Computed values

Formula	Space group	Case	Method	Remark	Formation enthalpy [eV/atom]
In3AlN3As	P3m1, trigonal	-	PET-MAD-S 1.6 (machine-learned potential)	-	-0.25
PbHgS2	R3m, rhombohedral	-	GGA-PBE	doubtful: it includes the strain energy of another functional's geometry	-0.32
Hg3Sb2	Pn-3m	-	GGA-PBE	-	0.22
As2Te2ClI	P3m1, trigonal	-	PET-OMAD-S+D3(BJ) (machine-learned potential)	-	-0.32
In3GaS4	Pm, monoclinic	-	r2SCAN+D3(BJ)	-	-0.75
LiSbNF	R3m, rhombohedral	-	PBE+D3(BJ)	-	-1.13
Sn2GeSb	Cm	-	GGA-PBE	doubtful: it includes the strain energy of another functional's geometry	0.11
HfVN2	P4/mmm, tetragonal	FM state	GGA-PBEsol	-	-1.51
SnSrHf2O6	P4/mmm, tetragonal	-	SevenNet-0 (machine-learned potential)	-	-2.94
Bi2RuLaO6	R3	-	WC	doubtful: it includes the strain energy of another functional's geometry	-1.55
Ru5CoSi2Ge	Amm2	-	GGA-PBE	doubtful: it includes the strain energy of another functional's geometry	-0.16
CsYOS	Pmm2, orthorhombic	-	PW91	doubtful: it includes the strain energy of another functional's geometry	-2.10
Li4Mn3NiO8	C2/m, monoclinic	-	PBE+U	-	-2.04
FeCoSi	P-3m1, trigonal	-	GGA-PBE	-	-0.40
IrAu	Pm-3m, cubic	-	MACE-MPA-0 (machine-learned potential)	-	0.64
Sr8RuMn3O16	I4/mmm	-	PBE+U	-	-2.67